Simulation summary

We ran OFR2 on a neutral Se vacancy (site 2 of 4) in TaPt3Se8 (P-3m1) (36-atom cell, from the pure elements) (remark: doubtful: it includes the strain energy of another functional's geometry) and found that its formation enthalpy is 1.84 eV.

We ran r²SCAN+D3(BJ)-ATM on the neutral point defect Se_Ga (next to 1 Ga, 1 S and 2 Se) in a sheet of ordered GaSe0.5S0.5 (32-atom cell) (remark: doubtful) and found that its valence band maximum below the vacuum level is 5.62 eV.

When a slab model of the (110) surface of Ti2FeIn (about 8 Å thick (on the ordered crystal's own axes), with Ga for the outermost In) is calculated with SCAN+rVV10, the electron work function is 4.47 eV.

When Sc4Mn4SiGe3 (Pm) is calculated with HSE06 (remark: not the ground state), the enthalpy of formation is -0.64 eV per atom.